Simulation summary

[SCAN] Sr2ZrTiO6 (P4/mmm): calculated VBM–CBM gap = 2.8 eV